DFT results

| Crystal | Space group | Theory | Volume per atom [Å³ per atom] |
|---|---|---|---|
| SrMg2As2 | P-3m1 | PET-OMAD-S (machine-learned potential) | 24.6 |